{"formula": "a-SiO2 (4.1 OH/nm²) bearing O-MoH(C5H5)2* formed by O-H* + Cp2MoH2 → O-MoH(C5H5)2* + H2", "case": "reaction MoH(C5H5)2* + H2 → MoH2(C5H5)2* + H* (with that H on an atom that held the fragment, and then MoC10H12 leaves to the gas), supercell area of 1.45 nm²", "xc": "rev-vdW-DF2//r²SCAN+rVV10", "remark": "not checked against measurements; one patch of a glass that a learned potential made; the precursor's own reaction is doubtful; the slab has a lower form", "adsorbed-product state energy with respect to the isolated reactants [eV]": -0.24, "overall energy change of reaction from isolated reactants to isolated products [eV]": 0.86, "by-product desorption energy [eV]": 1.10}
{"formula": "bare C54-TiSi2(001)", "case": "reaction C4H7O* + H2O → butanal + OH* at a full inhibitor layer of butanal (bound by butanal → C4H7O* + H*; 3.8 per nm²), 1.57 nm² cell", "xc": "r²SCAN+rVV10", "remark": "this method missed its lab check on layers' densities and losses; the slab has a lower form", "adsorbed-product state energy with respect to the isolated reactants [eV]": -1.00, "overall energy change of reaction from isolated reactants to isolated products [eV]": 0.36, "by-product desorption energy [eV]": 1.36}